Computed values

1. TaNbAgCl₁₂ (P1): rVV10 bulk modulus K 19 GPa
2. MoNi₂ (Fd3̄m): vdW-DF bulk modulus K 204 GPa
3. Y₂Sc₂Ge₂N (I4/mmm): GGA-PBEsol bulk modulus K 101 GPa
4. TaMoN₂ (Cmc2₁): GGA-PBEsol bulk modulus K 367 GPa